## Bi$_5$ISr$_8$ (space group I$\bar{4}$)
r2SCAN+rVV10 results
bulk modulus: 31 GPa

## YCoP (space group I41md)
r²SCAN results
field gradient Vzz (Y): 1.72 ×10²¹ V/m²
field gradient's asymmetry (Y): 0.85
field gradient Vzz (Co): 4.08 ×10²¹ V/m²
field gradient's asymmetry (Co): 0.22
quadrupole coupling size (Co): 41.5 MHz
highest NQR line (Co): 8.84 MHz